Relaxed structures from a DFT study of B on Al's site next to Sc on Al's site in AlN (P63mc)

They can include metastable forms and reference structures, such as a clean host or a free molecule. Learned potentials proposed many of the starting structures, and made any amorphous part.

A periodic cell (Al148BN150Sc, charge +1, net moment 1 μB), relaxed in HSE06:
300
Lattice="15.5237 0 0 -7.7618 13.4439 0 0 0 14.9044" pbc="T T T"
Al 3.104 7.133 0.003
Al 1.567 9.8 0.012
Al 4.641 9.799 0.012
Al -4.658 9.862 -0.001
Al -1.545 9.86 0.004
Al 7.753 9.86 0.004
Al 0.068 12.557 0.013
Al 6.14 12.557 0.013
B 3.104 11.973 0.155
N 3.104 12.278 1.603
N 0.026 1.788 1.892
N 3.104 1.784 1.894
N 6.183 1.788 1.892
N 9.195 1.857 1.857
N 12.537 1.857 1.857
N -1.537 4.501 1.893
N 1.554 4.472 1.895
N 4.654 4.472 1.895
N 7.746 4.501 1.893
N 10.866 4.482 1.892
N 3.104 7.144 1.898
N -3.104 7.173 1.896
N 0.001 7.16 1.894
N 6.208 7.16 1.894
N 9.312 7.173 1.896
N 1.54 9.798 1.896
N 4.668 9.798 1.896
N -4.658 9.857 1.897
N -1.549 9.854 1.899
N 7.757 9.854 1.899
N -6.215 12.541 1.894
N -3.1 12.541 1.894
N 0.018 12.545 1.899
N 6.19 12.545 1.899
Sc 10.866 0.819 2.346
Al 1.563 0.889 2.486
Al 4.645 0.889 2.486
Al 7.717 0.903 2.492
Al 14.015 0.903 2.492
Al 0.004 3.583 2.482
Al 3.104 3.576 2.483
Al 6.204 3.583 2.482
Al 9.293 3.618 2.487
Al 12.439 3.618 2.487
Al -1.551 6.28 2.487
Al 1.549 6.259 2.487
Al 4.659 6.259 2.487
Al 7.76 6.28 2.487
Al 10.866 6.28 2.482
Al -0.016 8.935 2.494
Al 3.104 8.922 2.494
Al 6.224 8.935 2.494
Al -3.108 8.963 2.486
Al 9.316 8.963 2.486
Al -4.658 11.648 2.482
Al -1.554 11.645 2.483
Al 1.523 11.574 2.454
Al 4.685 11.574 2.454
Al 7.762 11.645 2.483
N 1.57 11.649 4.346
N 4.638 11.649 4.346
N 1.552 0.891 4.383
N 4.656 0.891 4.383
N 7.759 0.893 4.381
N 10.866 0.876 4.422
N 13.974 0.893 4.381
N -0.002 3.58 4.38
N 3.104 3.579 4.381
N 6.21 3.58 4.38
N 9.313 3.585 4.381
N 12.419 3.585 4.381
N -1.552 6.275 4.384
N 1.55 6.268 4.384
N 4.658 6.268 4.384
N 7.761 6.275 4.384
N 10.866 6.275 4.379
N -3.104 8.964 4.383
N -0.001 8.959 4.387
N 3.104 8.952 4.384
N 6.209 8.959 4.387
N 9.313 8.964 4.383
N -1.546 11.649 4.378
N 7.755 11.649 4.378
N -4.658 11.651 4.38
Al 0.004 1.79 4.973
Al 3.104 1.787 4.971
Al 6.205 1.79 4.973
Al 9.309 1.793 4.974
Al 12.423 1.793 4.974
Al -1.549 4.482 4.97
Al 1.552 4.475 4.969
Al 4.656 4.475 4.969
Al 7.758 4.482 4.97
Al 10.866 4.484 4.968
Al -3.105 7.171 4.969
Al 0.001 7.166 4.975
Al 3.104 7.159 4.974
Al 6.208 7.166 4.975
Al 9.314 7.171 4.969
Al -4.658 9.859 4.97
Al -1.553 9.858 4.973
Al 1.555 9.851 4.967
Al 4.654 9.851 4.967
Al 7.762 9.858 4.973
Al -6.212 12.544 4.97
Al -3.104 12.544 4.97
Al 0.006 12.544 4.96
Al 3.104 12.533 5
Al 6.203 12.544 4.961
N -0.001 1.788 6.869
N 3.104 1.788 6.868
N 6.209 1.788 6.869
N 9.309 1.795 6.871
N 12.424 1.795 6.871
N -1.55 4.483 6.865
N 1.552 4.478 6.866
N 4.656 4.478 6.866
N 7.759 4.483 6.865
N 10.866 4.484 6.864
N -3.104 7.173 6.865
N 0.002 7.171 6.87
N 3.104 7.169 6.87
N 6.206 7.171 6.87
N 9.313 7.173 6.865
N -4.658 9.86 6.867
N -1.55 9.86 6.87
N 1.554 9.861 6.864
N 4.655 9.861 6.864
N 7.759 9.86 6.87
N -6.213 12.544 6.869
N -3.102 12.544 6.869
N 0.008 12.543 6.859
N 3.104 12.538 6.882
N 6.201 12.543 6.859
Al 10.866 0.901 7.444
Al 9.312 3.591 7.449
Al 12.42 3.591 7.449
Al 10.866 6.278 7.449
Al 1.553 0.892 7.455
Al 4.656 0.892 7.455
Al 7.76 0.891 7.454
Al 13.972 0.891 7.454
Al 0 3.583 7.451
Al 3.104 3.581 7.452
Al 6.208 3.583 7.451
Al -1.552 6.277 7.451
Al 1.552 6.27 7.454
Al 4.656 6.27 7.454
Al 7.761 6.277 7.451
Al -3.105 8.965 7.453
Al 0.002 8.963 7.456
Al 3.104 8.961 7.456
Al 6.207 8.963 7.456
Al 9.313 8.965 7.453
Al 1.549 11.646 7.464
Al 4.659 11.646 7.464
Al -4.658 11.651 7.456
Al -1.548 11.652 7.456
Al 7.757 11.652 7.456
N 10.866 0.906 9.346
N 0 3.583 9.348
N 3.104 3.581 9.349
N 6.209 3.583 9.348
N 9.312 3.594 9.346
N 12.42 3.594 9.346
N -1.551 6.28 9.348
N 7.759 6.28 9.348
N 10.866 6.282 9.346
N 1.551 0.893 9.352
N 4.657 0.893 9.352
N 7.762 0.889 9.356
N 13.97 0.889 9.356
N 1.552 6.271 9.351
N 4.656 6.271 9.351
N -3.103 8.968 9.351
N 0.006 8.968 9.357
N 3.104 8.964 9.358
N 6.202 8.968 9.357
N 9.311 8.968 9.351
N -4.658 11.654 9.355
N -1.543 11.655 9.359
N 1.555 11.652 9.36
N 4.653 11.652 9.36
N 7.752 11.655 9.359
Al 0.001 1.792 9.932
Al 3.104 1.789 9.934
Al 6.207 1.792 9.932
Al 9.309 1.803 9.92
Al 12.423 1.803 9.92
Al -1.548 4.488 9.928
Al 1.553 4.478 9.934
Al 4.656 4.478 9.934
Al 7.756 4.488 9.928
Al 10.866 4.491 9.925
Al -3.104 7.175 9.933
Al 0.003 7.172 9.933
Al 3.104 7.165 9.934
Al 6.206 7.172 9.933
Al 9.313 7.175 9.933
Al -4.658 9.86 9.937
Al -1.551 9.861 9.937
Al 1.556 9.862 9.947
Al 4.653 9.862 9.947
Al 7.759 9.861 9.937
Al -6.213 12.546 9.94
Al -3.102 12.546 9.94
Al 3.104 12.559 9.924
Al 0.009 12.544 9.953
Al 6.2 12.544 9.953
N -0.002 1.789 11.831
N 3.104 1.786 11.832
N 6.21 1.789 11.831
N 9.305 1.811 11.82
N 12.427 1.811 11.82
N -1.544 4.492 11.825
N 1.553 4.476 11.832
N 4.656 4.476 11.832
N 7.753 4.492 11.825
N 10.866 4.495 11.823
N -3.103 7.178 11.831
N 0.007 7.177 11.832
N 3.104 7.164 11.832
N 6.202 7.177 11.832
N 9.311 7.178 11.831
N -4.658 9.861 11.835
N -1.547 9.862 11.836
N 7.756 9.862 11.836
N -6.221 12.541 11.842
N -3.095 12.541 11.842
N 3.104 12.585 11.826
N 1.564 9.873 11.856
N 4.645 9.873 11.856
N 0.033 12.537 11.869
N 6.175 12.537 11.869
Al 1.552 0.893 12.416
Al 4.657 0.893 12.416
Al 7.762 0.9 12.407
Al 10.866 0.93 12.366
Al 13.97 0.9 12.407
Al -0.001 3.584 12.414
Al 3.104 3.579 12.417
Al 6.209 3.584 12.414
Al 9.309 3.609 12.396
Al 12.423 3.609 12.397
Al -1.549 6.284 12.412
Al 1.551 6.267 12.416
Al 4.657 6.267 12.416
Al 7.758 6.284 12.412
Al 10.866 6.287 12.414
Al 3.104 8.946 12.421
Al -3.103 8.969 12.418
Al 0.003 8.967 12.413
Al 6.205 8.967 12.413
Al 9.312 8.969 12.418
Al -1.537 11.65 12.428
Al 7.746 11.65 12.428
Al -4.658 11.651 12.421
Al 1.606 11.663 12.44
Al 4.603 11.663 12.44
N 1.552 0.887 14.312
N 4.657 0.887 14.312
N 7.759 0.887 14.303
N 13.973 0.887 14.303
N 10.866 1.177 14.275
N -0.005 3.578 14.315
N 3.104 3.575 14.315
N 6.213 3.578 14.315
N 9.304 3.63 14.294
N 12.428 3.63 14.294
N -1.548 6.291 14.31
N 1.548 6.262 14.315
N 4.66 6.262 14.315
N 7.757 6.291 14.31
N 10.866 6.291 14.314
N 3.104 8.922 14.32
N -3.099 8.975 14.317
N 0.009 8.972 14.313
N 6.199 8.972 14.313
N 9.307 8.975 14.317
N -4.658 11.653 14.32
N -1.494 11.655 14.329
N 7.703 11.655 14.329
N 1.767 11.674 14.392
N 4.441 11.674 14.392
Al 0.013 1.785 14.9
Al 3.104 1.782 14.901
Al 6.196 1.785 14.9
Al 9.218 1.869 14.897
Al 12.514 1.87 14.897
Al -1.536 4.507 14.901
Al 1.552 4.469 14.902
Al 4.656 4.469 14.902
Al 7.744 4.507 14.901
Al 10.866 4.503 14.897
Al -3.103 7.181 14.902
Al 0.005 7.169 14.902
Al 6.204 7.168 14.902
Al 9.311 7.181 14.902
Al -6.227 12.542 14.9
Al -3.088 12.542 14.9

A periodic cell (Al148BN150Sc), relaxed in HSE06:
300
Lattice="15.5237 0 0 -7.7618 13.4439 0 0 0 14.9044" pbc="T T T"
Al 3.076 1.717 0.004
Al -0.011 1.791 0.003
Al 9.354 1.788 0.001
Al 12.43 1.792 0.002
Al -1.548 4.483 -0.001
Al 4.649 4.515 0.002
Al 7.775 4.519 -0.001
Al 10.87 4.485 -0.001
Al -3.101 7.17 0.001
Al 3.096 7.181 0.003
Al 9.33 7.196 0.001
Al -4.62 9.885 0.009
Al -1.598 9.901 0.001
Al 1.543 9.855 0.004
Al 4.655 9.86 -0.001
Al 7.771 9.864 0.002
B -3.162 12.527 0.017
Al -0.035 12.529 0.001
Al -6.161 12.552 0.002
N -3.12 12.545 1.685
N -0.005 1.793 1.9
N 3.096 1.786 1.895
N 9.319 1.794 1.899
N 12.421 1.793 1.9
N -1.551 4.482 1.898
N 1.555 4.479 1.895
N 4.655 4.486 1.899
N 7.763 4.487 1.899
N 10.867 4.482 1.898
N -3.104 7.167 1.898
N -0.002 7.173 1.895
N 3.102 7.173 1.9
N 6.208 7.172 1.898
N 9.317 7.175 1.898
N -4.654 9.854 1.899
N -1.56 9.86 1.892
N 1.549 9.858 1.899
N 4.654 9.859 1.897
N 7.762 9.859 1.898
N -6.211 12.55 1.894
N -0.005 12.55 1.893
N 3.099 12.547 1.895
N 6.21 12.547 1.895
N 6.208 1.791 1.982
Al 4.643 0.865 2.447
Al -4.642 11.659 2.425
Al -1.582 11.665 2.418
Al 1.544 0.895 2.485
Al 7.772 0.893 2.5
Al 10.869 0.895 2.486
Al 13.97 0.894 2.486
Al 0.001 3.585 2.484
Al 3.107 3.58 2.48
Al 6.209 3.595 2.5
Al 9.314 3.587 2.486
Al 12.42 3.586 2.484
Al -1.552 6.274 2.484
Al 1.55 6.273 2.481
Al 4.655 6.278 2.487
Al 7.764 6.279 2.485
Al 10.867 6.275 2.484
Al -3.105 8.959 2.483
Al -0.007 8.966 2.478
Al 3.102 8.964 2.486
Al 6.208 8.964 2.483
Al 9.315 8.966 2.483
Al 1.546 11.651 2.481
Al 4.655 11.652 2.48
Al 7.763 11.651 2.479
N -4.646 11.658 4.34
N -1.571 11.662 4.338
N 1.548 0.896 4.379
N 4.646 0.874 4.356
N 7.77 0.893 4.391
N 10.866 0.896 4.385
N 13.97 0.895 4.384
N 0 3.585 4.382
N 3.106 3.581 4.381
N 6.207 3.594 4.394
N 9.312 3.585 4.386
N 12.419 3.585 4.382
N -1.553 6.274 4.382
N 1.55 6.273 4.38
N 4.655 6.275 4.385
N 7.762 6.276 4.384
N 10.866 6.274 4.383
N -3.106 8.96 4.376
N -0.004 8.965 4.376
N 3.102 8.964 4.383
N 6.208 8.964 4.382
N 9.313 8.965 4.38
N 1.547 11.651 4.379
N 4.655 11.652 4.38
N 7.762 11.651 4.377
Al 6.203 1.787 4.942
Al -4.655 9.865 4.949
Al -1.558 9.867 4.947
Al -6.204 12.545 4.95
Al -0.002 1.792 4.969
Al 3.105 1.785 4.958
Al 9.315 1.792 4.976
Al 12.419 1.792 4.968
Al -1.552 4.482 4.968
Al 1.553 4.48 4.966
Al 4.655 4.483 4.974
Al 7.761 4.484 4.975
Al 10.866 4.482 4.968
Al -3.105 7.171 4.968
Al -0.002 7.172 4.966
Al 3.101 7.171 4.968
Al 6.208 7.172 4.969
Al 9.315 7.173 4.968
Al 1.548 9.859 4.965
Al 4.655 9.86 4.967
Al 7.761 9.86 4.966
Al -3.109 12.544 4.968
Al -0.01 12.544 4.955
Al 3.101 12.546 4.967
Al 6.209 12.546 4.967
N -1.555 9.862 6.849
N 0.001 1.791 6.867
N 3.106 1.789 6.86
N 6.204 1.79 6.852
N 9.31 1.791 6.875
N 12.418 1.792 6.866
N -1.552 4.482 6.866
N 1.552 4.481 6.865
N 4.655 4.48 6.874
N 7.759 4.481 6.874
N 10.867 4.482 6.865
N -3.105 7.172 6.867
N -0.001 7.172 6.865
N 3.102 7.17 6.866
N 6.208 7.171 6.866
N 9.314 7.172 6.866
N -4.657 9.862 6.851
N 1.549 9.859 6.865
N 4.655 9.859 6.866
N 7.761 9.86 6.866
N -6.208 12.545 6.851
N -3.107 12.547 6.863
N -0.006 12.546 6.858
N 3.102 12.546 6.865
N 6.209 12.546 6.866
Al 1.554 0.891 7.448
Al -3.106 8.968 7.447
Al -0.006 8.965 7.449
Al 9.317 8.966 7.449
Al -4.662 11.649 7.444
Al -1.554 11.648 7.445
Al 1.547 11.652 7.449
Al 4.658 0.898 7.451
Al 7.751 0.895 7.454
Al 10.866 0.894 7.452
Al 13.971 0.895 7.451
Al 0 3.585 7.452
Al 3.102 3.581 7.451
Al 6.207 3.577 7.456
Al 9.315 3.586 7.452
Al 12.419 3.585 7.451
Al -1.553 6.275 7.452
Al 1.55 6.274 7.452
Al 4.656 6.275 7.451
Al 7.761 6.277 7.452
Al 10.866 6.275 7.451
Al 3.102 8.964 7.45
Al 6.209 8.964 7.452
Al 4.655 11.651 7.453
Al 7.764 11.652 7.45
N 10.867 0.894 9.348
N 13.971 0.894 9.349
N 9.316 3.587 9.347
N 12.419 3.585 9.349
N 4.656 6.276 9.348
N 7.762 6.278 9.349
N 10.867 6.275 9.349
N 3.102 8.964 9.348
N 9.318 8.966 9.35
N -4.663 11.648 9.335
N -1.554 11.646 9.335
N 1.547 11.653 9.349
N 1.554 0.889 9.351
N 4.659 0.897 9.352
N 7.75 0.895 9.367
N 0 3.584 9.35
N 3.101 3.579 9.35
N 6.208 3.574 9.366
N -1.553 6.274 9.35
N 1.55 6.273 9.352
N -3.106 8.968 9.351
N -0.007 8.965 9.35
N 6.209 8.964 9.35
N 4.656 11.652 9.352
N 7.765 11.653 9.352
Al 0 1.79 9.932
Al 3.104 1.787 9.94
Al 9.316 1.794 9.927
Al 12.419 1.792 9.934
Al -1.552 4.481 9.935
Al 1.552 4.48 9.939
Al 4.65 4.483 9.929
Al 7.766 4.484 9.929
Al 10.868 4.483 9.936
Al -3.105 7.173 9.934
Al -0.002 7.172 9.938
Al 3.102 7.172 9.934
Al 6.208 7.172 9.936
Al 9.316 7.174 9.935
Al -4.657 9.866 9.944
Al -1.556 9.865 9.946
Al 1.548 9.859 9.934
Al 4.655 9.859 9.936
Al 7.763 9.859 9.936
Al -6.203 12.542 9.946
Al -3.108 12.538 9.91
Al -0.011 12.537 9.939
Al 3.101 12.546 9.937
Al 6.211 12.546 9.937
Al 6.198 1.786 9.975
N -0.001 1.79 11.829
N 3.103 1.78 11.842
N 9.323 1.797 11.819
N 12.422 1.793 11.83
N -1.55 4.482 11.834
N 1.556 4.477 11.84
N 4.645 4.49 11.822
N 7.771 4.49 11.823
N 10.869 4.484 11.834
N -3.104 7.173 11.832
N -0.001 7.175 11.838
N 3.1 7.173 11.831
N 6.209 7.171 11.835
N 9.319 7.179 11.834
N -4.654 9.872 11.848
N 1.548 9.856 11.831
N 4.655 9.859 11.834
N 7.763 9.859 11.834
N -3.112 12.526 11.782
N -0.021 12.526 11.839
N 3.097 12.545 11.838
N 6.214 12.544 11.838
N 6.187 1.778 11.921
N -1.559 9.874 11.852
N -6.191 12.538 11.853
Al 4.611 0.817 12.437
Al 1.543 0.891 12.423
Al 7.795 0.874 12.403
Al 10.872 0.896 12.419
Al 13.971 0.895 12.419
Al 0 3.582 12.42
Al 3.11 3.574 12.421
Al 6.207 3.624 12.406
Al 9.316 3.587 12.417
Al 12.421 3.585 12.42
Al -1.553 6.275 12.419
Al 1.551 6.274 12.421
Al 4.652 6.281 12.419
Al 7.767 6.283 12.42
Al 10.868 6.277 12.419
Al -3.106 8.962 12.424
Al -0.008 8.971 12.424
Al 3.1 8.964 12.419
Al 6.21 8.965 12.42
Al 9.32 8.972 12.423
Al 1.542 11.644 12.422
Al 7.771 11.649 12.424
Al 4.656 11.651 12.421
Al -4.622 11.662 12.46
Al -1.597 11.671 12.456
N 4.515 0.592 14.344
N 7.893 0.826 14.275
N 1.517 0.888 14.314
N 10.895 0.893 14.315
N 13.972 0.893 14.316
N 3.13 3.539 14.323
N 0.003 3.582 14.318
N 9.315 3.587 14.318
N 12.423 3.586 14.319
N 6.209 3.72 14.279
N -1.552 6.274 14.316
N 1.55 6.271 14.32
N 4.643 6.3 14.317
N 7.78 6.309 14.317
N 10.87 6.278 14.318
N -3.106 8.955 14.317
N -0.028 8.992 14.323
N 3.097 8.968 14.318
N 6.213 8.972 14.318
N 9.338 8.996 14.321
N 1.527 11.633 14.32
N 4.658 11.652 14.319
N 7.795 11.653 14.321
N -4.498 11.716 14.39
N -1.739 11.755 14.382
Sc 6.175 1.742 14.824
Al 1.562 4.467 14.901
Al -0.008 7.181 14.902
Al 6.21 7.179 14.902
Al 3.093 12.544 14.899
Al 6.222 12.546 14.901

A periodic cell (Al148BN150Sc, charge -1, net moment 1 μB), relaxed in HSE06:
300
Lattice="15.5237 0 0 -7.7618 13.4439 0 0 0 14.9044" pbc="T T T"
Al -0.001 1.793 0.002
Al 12.429 1.791 0.002
Al -1.551 4.482 0.001
Al 1.544 4.484 0.008
Al 7.8 4.543 0.012
Al 10.873 4.482 0
Al -3.1 7.165 0.005
Al -0.012 7.186 0
Al 3.092 7.185 0.005
Al 9.336 7.201 0.005
Al -4.624 9.869 0.016
Al -1.596 9.894 0.004
Al 1.539 9.859 0.005
Al 4.654 9.862 0
Al 7.772 9.865 0.003
B -3.175 12.487 0.033
Al -6.15 12.554 0.001
N -3.124 12.515 1.708
N -0.006 1.794 1.901
N 3.096 1.788 1.882
N 9.316 1.795 1.895
N 12.42 1.792 1.902
N -1.553 4.481 1.901
N 1.544 4.486 1.907
N 4.652 4.495 1.898
N 7.775 4.496 1.913
N 10.87 4.482 1.901
N -3.103 7.163 1.903
N -0.004 7.173 1.9
N 3.098 7.177 1.904
N 6.209 7.175 1.9
N 9.32 7.176 1.905
N -4.657 9.842 1.908
N -1.56 9.85 1.898
N 1.546 9.859 1.902
N 4.653 9.86 1.9
N 7.762 9.858 1.901
N -6.211 12.547 1.896
N -0.011 12.549 1.891
N 3.098 12.547 1.895
N 6.209 12.546 1.897
N 6.193 1.8 1.965
Al 4.646 0.862 2.418
Al -4.645 11.649 2.431
Al -1.583 11.658 2.419
Al 1.552 0.897 2.473
Al 7.749 0.904 2.472
Al 10.862 0.897 2.481
Al 13.971 0.895 2.485
Al -0.001 3.584 2.487
Al 3.107 3.579 2.464
Al 6.206 3.591 2.478
Al 9.314 3.585 2.485
Al 12.419 3.584 2.486
Al -1.552 6.272 2.487
Al 1.548 6.276 2.486
Al 4.654 6.278 2.483
Al 7.764 6.282 2.49
Al 10.867 6.272 2.488
Al -3.105 8.955 2.488
Al -0.007 8.965 2.482
Al 3.099 8.967 2.487
Al 6.208 8.965 2.484
Al 9.314 8.964 2.49
Al 1.539 11.655 2.476
Al 4.652 11.654 2.479
Al 7.764 11.652 2.478
N 4.643 0.869 4.343
N -4.65 11.652 4.346
N -1.57 11.656 4.34
N 1.547 0.895 4.373
N 7.768 0.893 4.377
N 10.866 0.895 4.381
N 13.97 0.894 4.383
N -0.003 3.583 4.385
N 3.105 3.581 4.372
N 6.207 3.596 4.384
N 9.315 3.584 4.386
N 12.419 3.585 4.385
N -1.553 6.272 4.387
N 1.549 6.275 4.385
N 4.654 6.279 4.384
N 7.762 6.28 4.389
N 10.866 6.273 4.387
N -3.106 8.957 4.383
N -0.004 8.963 4.381
N 3.102 8.965 4.385
N 6.207 8.965 4.383
N 9.312 8.964 4.387
N 1.547 11.65 4.376
N 4.654 11.652 4.38
N 7.76 11.65 4.378
Al 3.107 1.784 4.946
Al 6.199 1.786 4.922
Al -6.204 12.545 4.948
Al -0.013 12.547 4.946
Al 0 1.79 4.966
Al 9.31 1.79 4.966
Al 12.418 1.791 4.967
Al -1.552 4.48 4.971
Al 1.555 4.478 4.962
Al 4.655 4.481 4.963
Al 7.758 4.482 4.967
Al 10.865 4.48 4.97
Al -3.105 7.169 4.972
Al -0.002 7.172 4.971
Al 3.102 7.171 4.969
Al 6.207 7.172 4.969
Al 9.314 7.172 4.972
Al -4.656 9.864 4.954
Al -1.558 9.867 4.951
Al 1.547 9.861 4.966
Al 4.655 9.861 4.968
Al 7.76 9.86 4.969
Al -3.11 12.544 4.96
Al 3.099 12.547 4.963
Al 6.209 12.546 4.967
N 6.205 1.789 6.837
N 0.001 1.79 6.865
N 3.105 1.788 6.85
N 9.312 1.79 6.866
N 12.419 1.791 6.865
N -1.552 4.48 6.869
N 1.552 4.48 6.862
N 4.655 4.48 6.865
N 7.76 4.481 6.867
N 10.868 4.481 6.867
N -3.105 7.171 6.87
N -0.001 7.171 6.869
N 3.102 7.17 6.867
N 6.208 7.171 6.867
N 9.315 7.171 6.87
N -4.657 9.861 6.856
N -1.555 9.861 6.852
N 1.549 9.858 6.865
N 4.656 9.859 6.867
N 7.761 9.859 6.868
N -6.208 12.544 6.85
N -3.107 12.546 6.856
N -0.006 12.543 6.85
N 3.103 12.545 6.862
N 6.209 12.545 6.866
Al 1.556 0.891 7.445
Al 4.66 0.899 7.444
Al 7.752 0.894 7.442
Al 10.865 0.894 7.449
Al 3.104 3.578 7.447
Al 6.207 3.574 7.448
Al 9.312 3.585 7.449
Al -4.658 11.651 7.447
Al -1.556 11.65 7.444
Al 1.546 11.653 7.447
Al 13.972 0.894 7.452
Al 0.003 3.583 7.453
Al 12.419 3.584 7.453
Al -1.552 6.274 7.456
Al 1.552 6.27 7.455
Al 4.656 6.272 7.451
Al 7.76 6.273 7.453
Al 10.866 6.274 7.455
Al -3.105 8.968 7.451
Al -0.006 8.965 7.452
Al 3.102 8.962 7.452
Al 6.209 8.962 7.455
Al 9.317 8.966 7.453
Al 4.655 11.651 7.453
Al 7.766 11.653 7.453
N 1.553 0.887 9.344
N 4.662 0.901 9.341
N 7.76 0.889 9.347
N 10.87 0.892 9.344
N 13.972 0.893 9.349
N 3.103 3.577 9.342
N 9.316 3.587 9.342
N 4.657 6.274 9.346
N 7.762 6.275 9.349
N 3.103 8.962 9.349
N -1.557 11.648 9.334
N -4.658 11.651 9.338
N 1.549 11.65 9.346
N 0.003 3.583 9.351
N 6.208 3.572 9.353
N 12.42 3.584 9.351
N -1.552 6.273 9.353
N 1.551 6.27 9.353
N 10.867 6.274 9.351
N -3.105 8.967 9.353
N -0.007 8.965 9.353
N 6.21 8.963 9.353
N 9.319 8.966 9.353
N 4.657 11.651 9.353
N 7.767 11.652 9.354
Al 0.004 1.789 9.935
Al 3.107 1.784 9.942
Al 9.316 1.793 9.923
Al 12.42 1.79 9.935
Al -1.549 4.479 9.938
Al 1.56 4.474 9.95
Al 4.653 4.477 9.933
Al 7.759 4.478 9.938
Al 10.865 4.481 9.938
Al -3.105 7.173 9.938
Al 0 7.171 9.941
Al 3.104 7.168 9.938
Al 6.209 7.167 9.94
Al 9.315 7.172 9.939
Al -4.655 9.87 9.949
Al -1.557 9.869 9.95
Al 1.549 9.858 9.937
Al 4.656 9.857 9.939
Al 7.764 9.859 9.94
Al -0.011 12.537 9.937
Al 3.1 12.546 9.938
Al 6.212 12.546 9.94
Al -3.106 12.553 9.929
Al 6.209 1.781 9.972
Al -6.199 12.543 9.95
N -0.004 1.789 11.83
N 3.084 1.775 11.83
N 9.337 1.798 11.812
N 12.425 1.791 11.831
N -1.548 4.481 11.835
N 1.567 4.471 11.847
N 4.643 4.496 11.817
N 7.761 4.484 11.825
N 10.869 4.484 11.834
N -3.103 7.172 11.834
N -0.001 7.174 11.839
N 3.1 7.174 11.833
N 6.21 7.172 11.837
N 9.319 7.178 11.835
N 1.549 9.854 11.832
N 4.655 9.858 11.836
N 7.763 9.858 11.837
N -0.016 12.517 11.832
N 3.098 12.544 11.838
N 6.214 12.544 11.84
N -3.11 12.557 11.797
N 6.232 1.767 11.887
N -4.652 9.876 11.85
N -1.561 9.877 11.852
N -6.193 12.534 11.855
Al 1.545 0.889 12.424
Al 7.807 0.869 12.396
Al 10.873 0.897 12.422
Al 13.974 0.896 12.423
Al 0.009 3.582 12.423
Al 6.178 3.6 12.444
Al 9.307 3.586 12.418
Al 12.421 3.584 12.42
Al -1.552 6.274 12.422
Al 1.554 6.268 12.425
Al 4.653 6.277 12.423
Al 7.765 6.274 12.426
Al 10.867 6.276 12.422
Al -3.106 8.964 12.428
Al -0.009 8.972 12.425
Al 3.1 8.963 12.423
Al 6.211 8.963 12.424
Al 9.322 8.972 12.426
Al 1.539 11.644 12.426
Al 7.773 11.649 12.429
Al 4.656 11.651 12.424
Al 4.619 0.881 12.505
Al 3.139 3.552 12.454
Al -4.611 11.674 12.471
Al -1.604 11.682 12.462
N 7.893 0.824 14.255
N 1.525 0.894 14.314
N 10.895 0.895 14.317
N 13.975 0.895 14.319
N -0.006 3.585 14.321
N 9.326 3.591 14.319
N 12.424 3.585 14.319
N 6.251 3.812 14.297
N -1.552 6.272 14.319
N 1.54 6.286 14.324
N 4.637 6.316 14.319
N 7.794 6.332 14.321
N 10.872 6.277 14.321
N -3.105 8.945 14.321
N -0.027 8.989 14.324
N 3.094 8.974 14.321
N 6.213 8.977 14.322
N 9.336 8.994 14.323
N 1.525 11.634 14.322
N 4.657 11.654 14.321
N 7.795 11.656 14.325
N 4.489 0.481 14.385
N 3.09 3.583 14.35
N -4.514 11.675 14.4
N -1.734 11.726 14.388
Sc 6.11 1.781 14.739
Al 3.123 1.724 14.875
Al 9.336 1.786 14.897
Al 4.652 4.515 14.895
Al 6.212 7.178 14.902
Al -0.049 12.542 14.898
Al 3.088 12.547 14.898
Al 6.223 12.547 14.902
